First-principles data

formula, space group, theory, remark, result
osmium silicide (OsSi), Pm-3m, DFT (r2SCAN), not checked against measurements, bulk ballistic conductance per unit area along [10-1] at 300 K 0.457 ×10¹⁵ S/m²
palladium silicide (PdSi), Pnma, RPBE on rescaled r²SCAN geometries, not checked against measurements, bulk ballistic conductance per unit area along [001] at 300 K 0.442 ×10¹⁵ S/m²
intermetallic Mo3Al, Pm-3n, PBEsol on rescaled r²SCAN geometries, not checked against measurements, bulk ballistic conductance per unit area along [1-10] at 300 K 0.485 ×10¹⁵ S/m²
intermetallic AuAl2, Fm-3m, PBEsol + non-self-consistent spin-orbit coupling on rescaled r²SCAN geometries, not checked against measurements, bulk ballistic conductance per unit area along [10-1] at 300 K 0.666 ×10¹⁵ S/m²